{"formula": "ScTaVO₆", "sg": "P4₂nm, no. 102", "xc": "r2SCAN+U", "absolute difference between majority- and minority-spin VBM energies [eV]": 0.65, "fully spin-polarised energy range at the bottom of the conduction band [eV]": 0.69}